{"compound": "MoZrS2", "space_group": "Pmm2, #25", "method": "DFT (PBE)", "lowest Γ-point phonon frequency excluding acoustic modes (imaginary reported as negative) [cm⁻¹]": 119.3}
{"compound": "gallium(III) phosphide", "method": "DFT (PBE)", "bulk elastic modulus [GPa]": 76, "experiment": "bulk modulus 89 GPa (cubic)"}